Within r2SCAN+rVV10, the etch step (*Si)(*SiH)SiI2 + I(g) → (*SiH)SiI3 + *Si• (I• breaking the Si-Si back bond; once the site has reacted with 1 HI) on H-terminated Si(110) with one H per top-layer Si atom (1.25 nm² cell) is found to have a r(Si–I) for the newly formed bond, product of 2.46 Å.